r²SCAN+rVV10 predicts that Re4S2Te3Se3 in Pm has a bulk modulus of 50 GPa. HSE gives trigonal Ag2SnSTe2 in P3m1, trigonal a bulk modulus of 57 GPa.